- alpha-GeTe, arsenic in an interstitial position, in the growth that favours it most: r²SCAN+rVV10 with HSE06 band edges formation energy (EF = Eg/2) 2.01 eV
- Pd2CaAs2(101) slab (I4/mmm, no. 139), outermost layer a half-occupied layer of Ca, subsurface Pd: r²SCAN tensile surface stress τ averaged over in-plane directions 0.6 N/m